Calculated properties

## C4H11NO2Te in Pmn21
DSH results
calculated bandgap: 6.53 eV

## Ag8In3Sn in #160, under uniaxial strain of +1% in the [0001] direction
rev-vdW-DF2 results
calculated bandgap: 0.00 eV

## Sc5RuPd4 in #123
HSE results
calculated bandgap: 0.00 eV

## Y3CoAl3Si2 in #189, shear strain of +3% between the [0001] and [1-100] directions
N12 results
calculated bandgap: 0.00 eV

## MgMnMo2O8 in P2, +0.5% biaxial strain in the (010) plane
mBJ results
calculated bandgap: 1.46 eV

## NiTeBr in R3m, on the lattice of RhTeBr
HSE results
calculated bandgap: 0.00 eV

## TiV5Ge2 in P-4m2, at 12 GPa
r²SCAN results
calculated bandgap: 0.00 eV

## ScSbS in P4/nmm, +1.5% uniaxial strain along [001]
TPSS results
calculated bandgap: 0.00 eV